Formula	System	Functional	Remark	Result
(110) face of bare molybdenum	ordered monolayer of the amine C4H11N (R-NH2 → RNH2*, R = butyl), grafting density 4.09 molecules/nm², 2 per simulation cell	rev-vdW-DF2	-	total number of gauche linkages in the tails 0 per cell; mean number of adsorbate–substrate bonds 1 per molecule; mean N_ads–Mo_surf bond length 2.33 Å
clean AlN(10-10)	ordered monolayer of the thiol C12H26S (R-SH → RS* + H*, R = dodecyl, H* on a surface anion), grafting density 4.32 molecules/nm², 2 per simulation cell	rev-vdW-DF2	-	total number of gauche linkages in the tails 0 per cell; mean number of adsorbate–substrate bonds 1.5 per molecule; mean S_ads–Al_surf bond length 2.40 Å
bare Cu(100)	ordered monolayer of the amine C4H11N (R-NH2 → RNH2*, R = butyl), 3.94 molecules per nm², 1 per cell	rev-vdW-DF2	-	total number of gauche linkages in the tails 0 per cell; mean number of adsorbate–substrate bonds 1 per molecule; N_ads–Cu_surf bond distance 2.11 Å
bare Ag(111)	ordered monolayer of the phosphonic acid C4H11O3P (R-PO(OH)2 → RPO3H* + ½ H2, R = butyl), 4.63 molecules per nm², 1 per cell	rev-vdW-DF2	-	total number of gauche linkages in the tails 0 per cell; mean number of adsorbate–substrate bonds 2 per molecule; mean O_ads–Ag_surf bond length 2.25 Å
bare monoclinic HfO2(001)	ordered monolayer of the carboxylic acid C19H38O2 (R-COOH → RCOO* + H*, R = octadecyl, H* on a surface anion), 3.79 molecules per nm², 1 per cell	rev-vdW-DF2	includes a rearrangement of the surface	total number of gauche linkages in the tails 0 per cell; mean number of adsorbate–substrate bonds 3 per molecule; mean O_ads–Hf_surf bond length 2.34 Å
clean alpha-Al2O3 (0001)	ordered monolayer of the phosphonic acid C12H24F3O3P (R-PO(OH)2 → RPO3H* + H*, R = 12,12,12-trifluorododecyl, H* on a surface anion), grafting density 3.83 molecules/nm², 3 per simulation cell	rev-vdW-DF2	includes a rearrangement of the surface	total number of gauche linkages in the tails 0 per cell; mean number of adsorbate–substrate bonds 2 per molecule; mean O_ads–Al_surf bond length 1.86 Å
α-quartz SiO2(0001) with 9.7 geminal silanols per nm²	ordered monolayer of the silanetriol C11H24O3Si (O-H* + R-Si(OH)3 → O-Si(OH)2R* + H2O, R = undec-10-enyl), 4.87 molecules per nm², 1 per cell	rev-vdW-DF2	the silanes aren't cross-linked; includes a rearrangement of the surface	total number of gauche linkages in the tails 0 per cell; mean number of adsorbate–substrate bonds 1 per molecule; Si_ads–O_surf bond distance 1.64 Å
bare anatase TiO2(101)	ordered monolayer of the carboxylic acid C9H18O2 (R-COOH → RCOO* + H*, R = octyl, H* on a surface anion), 5.17 molecules per nm², 2 per cell	rev-vdW-DF2	-	total number of gauche linkages in the tails 0 per cell; mean number of adsorbate–substrate bonds 1 per molecule; mean O_ads–Ti_surf bond length 1.96 Å
(111) face of bare gold	ordered monolayer of the phosphonic acid C8H19O3P (R-PO(OH)2 → RPO3H* + ½ H2, R = octyl), grafting density 3.43 molecules/nm², 1 per simulation cell	rev-vdW-DF2	without the herringbone reconstruction	total number of gauche linkages in the tails 0 per cell; mean number of adsorbate–substrate bonds 2 per molecule; mean O_ads–Au_surf bond length 2.28 Å
(0001) face of bare ruthenium	ordered monolayer of the carboxylic acid C13H26O2 (R-COOH → RCOO* + ½ H2, R = dodecyl), grafting density 4.54 molecules/nm², 2 per simulation cell	rev-vdW-DF2	-	total number of gauche linkages in the tails 0 per cell; mean number of adsorbate–substrate bonds 2 per molecule; mean O_ads–Ru_surf bond length 2.10 Å
H/Si(111) (1 ML, on-top sites)	ordered monolayer of the alkene C12H7F17 (Si-H* + R-CH=CH2 → Si-CH2CH2R*, R = 1H,1H,2H,2H-perfluorodecyl), grafting density 2.61 molecules/nm², 1 per simulation cell	rev-vdW-DF2	-	total number of gauche linkages in the tails 0 per cell; mean number of adsorbate–substrate bonds 1 per molecule; C_ads–Si_surf bond distance 1.91 Å
(110) face of bare tungsten	ordered monolayer of the phosphonic acid C8H19O3P (R-PO(OH)2 → RPO3H* + ½ H2, R = octyl), grafting density 4.04 molecules/nm², 2 per simulation cell	rev-vdW-DF2	-	total number of gauche linkages in the tails 0 per cell; mean number of adsorbate–substrate bonds 3 per molecule; mean O_ads–W_surf bond length 2.29 Å